DFT results

| crystal | space group | case | method | remark | result |
|---|---|---|---|---|---|
| zinc-blende GaAs | #216 | S_As–O_As complex, charge +1, spin 1/2, about Cs symmetry, nucleus: As with 4 Ga at 2.45 to 2.46 Å, 6.23 Å from the atom with the most spin, mean of 2 alike | r²SCAN on HSE06 geometries | this charge is never the stable one | Voronoi spin population of the atom 0.019 electrons |
| zinc-blende Si0.5Ge0.5 | - | Mn_Si center, an ordered alloy, charge -2, spin 5/2, about Td symmetry, nucleus: Ge with 4 Si at 2.39 to 2.41 Å, 6.06 Å from the atom with the most spin, mean of 12 alike | PBEsol on HSE06 geometries | - | Voronoi spin population of the atom 0.011 electrons |
| ZrSiO4 | I41/amd | vacancy of O next to a vacancy of Si, charge -3, spin 1/2, about Cs symmetry, nucleus: Zr with 7 O at 2.14 to 2.30 Å, with the most spin | r²SCAN on HSE06 geometries | - | Voronoi spin population of the atom 0.493 electrons |
| ordered Hf0.5Zr0.5O2 | #7 | W_Hf–Al_Zr complex, polar orthorhombic phase, Hf and Zr in alternate (001) planes, charge -3, spin 1, about C1 symmetry, nucleus: Hf with 7 O at 2.07 to 2.22 Å, 3.31 Å from the atom with the most spin | r²SCAN on HSE06 geometries | - | Voronoi spin population of the atom 0.028 electrons |
| Ge-I | - | Y_Ge center, at the measured lattice, charge 0, spin 1/2, about C3v symmetry, nucleus: Ge with 4 Ge at 2.46 to 2.52 Å, 2.52 Å from the atom with the most spin, mean of 3 alike | r²SCAN on HSE06 geometries | this charge is never the stable one; probably depends on the cell's size; sensitive to the k-mesh | Voronoi spin population of the atom 0.030 electrons |
| monoclinic HfO2 | - | Si_Hf–Nb_Hf complex, charge 0, spin 1/2, about C1 symmetry, nucleus: Hf with 7 O at 2.09 to 2.25 Å, 3.44 Å from the atom with the most spin | DD-PBE0 on HSE06 geometries | - | Voronoi spin population of the atom 0.005 electrons |
| α-Al2O3 | - | V_Al–Si_Al complex, charge -1, spin 1/2, about C1 symmetry, nucleus: Si with 6 O at 1.75 to 1.88 Å, part of the defect, 7.92 Å from the atom with the most spin | HSE06 hybrid DFT | - | Voronoi spin population of the atom 0.000 electrons |
| rock-salt MgO | - | Ti_Mg–Sc_Mg complex, charge 0, spin 3/2, about C2v symmetry, nucleus: Sc with 6 O at 2.12 to 2.22 Å, part of the defect, 2.71 Å from the atom with the most spin | HSE06 hybrid DFT | - | Voronoi spin population of the atom 0.465 electrons; Ns↑ − Ns↓ in the atom's PAW sphere 0.009 electrons; PAW-sphere p spin population of the atom 0.015 electrons; d-projected spin magnetization within the atom's PAW sphere 0.439 electrons |
| zinc-blende GaP | - | V_Ga–Te_P complex, charge +1, spin 3/2, about C3v symmetry, nucleus: Ga with 4 P at 2.35 to 2.36 Å, 2.35 Å from the atom with the most spin, mean of 6 alike | HSE06 hybrid DFT | the ground state is unsure | Voronoi spin population of the atom 0.007 electrons; Ns↑ − Ns↓ in the atom's PAW sphere -0.004 electrons; PAW-sphere p spin population of the atom -0.002 electrons; d-projected spin magnetization within the atom's PAW sphere 0.011 electrons |
| 4H-SiC | - | Ti_Si–N_C complex, 4H polytype, charge 0, spin 1/2, on the hexagonal site of C and the quasi-cubic site of Si, about Cs symmetry, nucleus: Si with 4 C at 1.83 to 1.90 Å, 3.11 Å from the atom with the most spin, mean of 2 alike | DD-PBE0 on HSE06 geometries | - | Voronoi spin population of the atom 0.009 electrons |
| cubic Y2O3 | - | Co_Y center, charge -2, spin 1, on the Y site with 6 O at a mean 2.28 Å, about C1 symmetry, nucleus: Y with 6 O at 2.23 to 2.34 Å, 3.28 Å from the atom with the most spin | DD-PBE0 on HSE06 geometries | - | Voronoi spin population of the atom -0.038 electrons |
| C | #227 | V_C–Al_C complex, charge -1, spin 1, about D3d symmetry, nucleus: C with 4 C at 1.52 to 1.55 Å, 1.52 Å from the atom with the most spin, mean of 6 alike | r²SCAN on HSE06 geometries | - | Voronoi spin population of the atom -0.003 electrons |
| c-Si | - | Zn_Si–S_Si complex, charge +1, spin 1/2, about Cs symmetry, nucleus: Si with 3 Si at 2.33 to 2.35 Å and 1 Zn at 2.34 Å, 3.97 Å from the atom with the most spin | r²SCAN on HSE06 geometries | probably depends on the cell's size | Voronoi spin population of the atom 0.006 electrons |
| α-quartz SiO2 | P3221 | F on O's site next to Zr on Si's site, charge 0, spin 1/2, about C1 symmetry, nucleus: Si with 4 O at 1.61 to 1.62 Å, 4.83 Å from the atom with the most spin | DD-PBE0 on HSE06 geometries | this charge is never the stable one | Voronoi spin population of the atom 0.008 electrons |
| baddeleyite (ZrO2) | - | Y_Zr–Nb_Zr complex, charge +1, spin 1/2, about C1 symmetry, nucleus: Nb with 7 O at 1.89 to 2.28 Å, part of the defect, 3.69 Å from the atom with the most spin | DD-PBE0 on HSE06 geometries | - | Voronoi spin population of the atom -0.002 electrons |
| wurtzite GaN | #186 | Mg_Ga–Fe_Ga complex, charge 0, spin 2, about Cs symmetry, nucleus: Ga with 4 N at 1.91 to 1.98 Å, 3.21 Å from the atom with the most spin, mean of 2 alike | r²SCAN on HSE06 geometries | - | Voronoi spin population of the atom 0.009 electrons |
| β-Si3N4 | #176 | Si_N–Mg_Si complex, charge -2, spin 1/2, on the N site with 3 Si at a mean 1.74 Å, about Cs symmetry, nucleus: Si with 2 Si at 2.21 Å and 1 Mg at 2.46 Å, part of the defect and with the most spin | PBEsol on HSE06 geometries | - | Voronoi spin population of the atom 0.432 electrons |
| rutile TiO2 | #136 | V_O–Ga_Ti complex, charge 0, spin 1/2, about C1 symmetry, nucleus: Ti with 6 O at 1.84 to 2.06 Å, 2.82 Å from the atom with the most spin | r²SCAN on HSE06 geometries | the defect's images may have set the spin's place | Voronoi spin population of the atom 0.117 electrons |
| hexagonal La2O3 | - | V_O–Hf_La complex, charge -3, spin 1, on the O site with 4 La at a mean 2.39 Å, about Cs symmetry, nucleus: O with 1 Hf at 2.04 Å and 3 La at 2.43 to 2.61 Å, 2.61 Å from the atom with the most spin | r²SCAN on HSE06 geometries | the ground state is unsure | Voronoi spin population of the atom 0.091 electrons |
| β-Ga2O3 | #12 | Sr_Ga center, charge +2, spin 3/2, on the Ga site with 6 O at a mean 2.00 Å, about Cs symmetry, nucleus: Ga with 4 O at 1.83 to 1.92 Å, 4.67 Å from the atom with the most spin, mean of 2 alike | HSE06 hybrid DFT | a lower, rearranged state exists; a state with opposed spins is lower; the ground state is unsure | Voronoi spin population of the atom -0.004 electrons; Ns↑ − Ns↓ in the atom's PAW sphere -0.003 electrons; PAW-sphere p spin population of the atom -0.004 electrons; d-projected spin magnetization within the atom's PAW sphere 0.002 electrons |
| zircon-type HfSiO4 | - | Si_Hf–Si_Hf complex, charge +2, spin 1, about C1 symmetry, nucleus: Hf with 8 O at 2.08 to 2.33 Å, 4.01 Å from the atom with the most spin | HSE06 hybrid DFT | - | Voronoi spin population of the atom -0.010 electrons; PAW-sphere p spin population of the atom -0.001 electrons; d-projected spin magnetization within the atom's PAW sphere -0.010 electrons |